Simulation summary

Task: estimate the r2SCAN meta-GGA result for the Ga2MoTa3C2 (11-20) surface (#156) (6.2 Å thin film).
Answer: surface energy 2.61 J/m^2

Q: What does r2SCAN meta-GGA give for the (11-20) surface of MnCo3 (P-6m2) (7.3 Å film) (remark: doubtful)?
A: The surface energy is 1.80 J/m^2.